First-principles data

Nb$_2$Ta$_2$Ti (C2/m, #12) by r²SCAN+SOC → volume 18 Å³/atom
Ni$_5$ZrB$_2$ (Immm, #71) by PET-OMat-S (machine-learned potential) → volume 11 Å³/atom